DFT (PBEsol) gives In4Ga2As5P (space group #8) (remark: doubtful: it relaxed to a cell whose proportions differ from the given one's by over 8%) a mixing energy relative to In2GaP3 and In2GaAs3 in the Imm2 structure of 5.258 meV atom⁻¹.